Computed values

Calculations on a neutral magnesium vacancy (site 2 of 3) in intermetallic Mg3Zr2Ga3 in Pmmm, #47 (pure-element reservoirs, 32-atom supercell) with PBEsol yield an energy of formation of 1.34 eV.

With LDA, we obtain for a neutral Ga vacancy (site 1 of 4) in In4Ga4SeTe7 in Pm (32-atom cell, from the pure elements) (remark: doubtful: it includes the strain energy of another functional's geometry) an energy of formation of 1.65 eV.